Within PET-MAD-S 1.6 (machine-learned potential), indium at the gallium position (site 1 of 4) in orthorhombic Ga₆P₂As₃Sb (Pmm2) (1-in-12 replacement) is found to have an energy of substitution of 0.33 eV. Within DFT-LDA, rhombohedral Ba₂MgAu₆Si (112̄0) (R3̄m) (10.1 Å thick film) is found to have a vacuum work function of 4.03 eV. Within SevenNet-l3i5+D3(BJ) (machine-learned potential), neutral sulfur on the indium site (site 8 of 8) in monoclinic In₈Te₃Se₃S₂ (Pm) (vs. pure elements, 32 atoms/cell) (remark: doubtful) is found to have a formation energy of 1.24 eV. Within r2SCAN meta-GGA, hexagonal Pt₃Al₂ (0001) (P6₃/mmc) (13.0 Å thick film) is found to have a mean nearest-neighbour distance of 2.534 angstrom, an extent of the slab's atomic coordinates along the surface normal of 10.57 angstrom and a shortest nearest-neighbor distance of 2.471 angstrom. Within DFT (PBEsol), monoclinic RbAgGaF₆ (100) (C2) (5.7 Å thick film) is found to have a specific surface energy of 0.28 J m⁻². tetragonal K₂AlH₅ (P4/mmm) was studied in DD-RSH-CAM, where its calculated largest energy gap near the Fermi level equals 4.935 eV and its calculated occupied-unoccupied gap equals 4.935 eV. Aluminum at the magnesium position in orthorhombic MgYCu (Pbcm) (1-in-8 replacement) was studied in DFT (PBEsol), where its average DOS within approximately ±0.4 eV of the Fermi level equals 0.695 states/eV per atom. Within DFT-LDA, orthorhombic Co₂Cu₅ (Immm) is found to have an average DOS within approximately ±0.2 eV of the Fermi level of 1.058 states/eV per atom, a spin polarization around the Fermi energy of -66.20 % and a maximum atom-resolved spin moment of 1.412 Bohr magnetons.